[ωB97M-V/SMD//B3LYP-D4] the aqueous cleavage of the Si-Si bond of SiF3-SiH2BH3⁻ (a cluster model of boron-doped silicon) by F⁻, 3 further explicit waters, etchant at 1 mol/L, associative path (remark: this method missed its lab check; no saddle was found, so a constrained structure stands in for it; in ωB97M-V/SMD it lies below a neighboring minimum, so is no barrier from that side; continuum solvation is poor at so high a charge): first transition-state free energy referenced to the reactants at infinite separation (silicon–fluorine bond formation, 25 °C) = 39.3 kJ mol⁻¹
[RPBE-D3//r2SCAN+rVV10] BCl₃ adsorbed on the clean adatom–rest-atom reconstructed Si(111)-(2×2) surface, coverage 0.65 per nm², intact (remark: the same calculation in r2SCAN+rVV10 missed its lab check; at best metastable, as a reacted form is lower in r2SCAN+rVV10): adsorption energy E_ads (negative = exothermic) = -1.22 eV
[HSE06-D3(BJ)//r2SCAN+rVV10] a-SiO₂ with 4.1 Si-CH₃ groups/nm², etch step (*O)2Si(CH3)2 + HF(g) + H2O(g) → (*O)2SiF(CH3) + CH4(g) + H2O(g) (HF replacing CH3, with H2O as the proton's relay), at the Si that starts bonded to O at 1.64, O at 1.65, C at 1.84 and C at 1.85 Å, whose 1.85 Å bond breaks, 1.45 nm² cell (remark: r2SCAN+rVV10 missed its lab check on barriers; may include the release of crowding strain; one patch of a glass that a learned potential made; one site of one small amorphous model): barrier height ΔE‡ above the adsorbed pre-reaction complex = 2.31 eV
[RPBE] threefold-coordinated Ga atom with one dangling bond and three N neighbours, near the interface between SiO₂ and the polar faces of Al₀.₂₅Ga₀.₇₅N, 0.6 Å into the Al0.25Ga0.75N from interface 1, the metal face, (0001), of Al0.25Ga0.75N against SiO2, total charge 0, reaction: among the atoms of Ga-Cl + H2O, a step that breaks Al-Cl and forms Al-O (remark: one path at one site in one model; may include a change elsewhere in the stack; the reactants have a lower arrangement; not checked against measurements): E_FS − E_IS = -1.25 eV
[HSE06 on r2SCAN geometries] amorphous ternary oxide containing indium and zinc in a mole ratio of 1 to 1, O atom (neighbours Zn at 1.93 Å (which has 4 O), Zn at 2.04 Å (4 O), In at 2.20 Å (5 O), In at 2.43 Å (6 O); 2.5 Å from the defect) at an O vacancy holding one H (charge +1; as H on metal; the missing O was bonded to 2 In and 2 Zn; nearest metals Zn at 1.9 Å, In at 2.1 Å, In at 2.2 Å, Zn at 2.3 Å and Zn at 3.0 Å) (remark: such values missed their lab check; a learned potential made the glass): ¹⁷O quadrupole coupling constant (C_Q) = -2.49 MHz, asymmetry η_Q of the quadrupole coupling tensor = 0.48
[r2SCAN+rVV10] Si0.5Ge0.5(100)-(2×1), with one Cl on each dimer atom, etch step (*Ge)(*Si)GeCl2 + HCl(g) → (*Ge)GeCl3 + *SiH (HCl breaking the Ge-Si back bond; once the site has reacted with 1 Cl2), at the Ge that starts bonded to Cl at 2.18, Cl at 2.27, Si at 2.44 and Ge at 2.52 Å, whose 2.44 Å bond breaks, 1.22 nm² cell (remark: not checked against measurements; includes the strain of a crowded layer; one random arrangement of the alloy): ΔE_ads prior to reaction (< 0 when bound) = -0.18 eV, E(product) − E(separated reactants) = 0.11 eV
[B3LYP-D4/C-PCM with no outer waters] [Ca(C₁₀H₁₂N₂O₈)(H₂O)₂]2- in aqueous media, dodecahedral, singlet, ligand bound by 2 amine N and 4 carboxyl O; ligand, in any protonation state: ethylenediaminetetraacetate: highest harmonic vibrational frequency = 3846 1/cm
[RPBE on r2SCAN geometries] IrSi [Pnma, orthorhombic], Zr diffusion by exchange with a vacancy, on Ir's site, paired with a vacancy of Ir, axes b < a < c (remark: the same calculation in r2SCAN missed its lab check; may not be converged with the cell's size): extrinsic diffusion activation energy (fixed vacancy concentration) = 1.95 eV